Simulation summary

formula  symmetry  method  calculated E<sub>g</sub>^dir [eV]
LuCuO2  R-3m  HSE06 hybrid DFT  4.08